DFT results

- In₃PAs₂ in Immm: DFT (LDA) volume 21.4 Å^3/atom
- Pt2ZnIn2 in P-3m1, at 8 GPa: rVV10 volume 18.6 Å^3/atom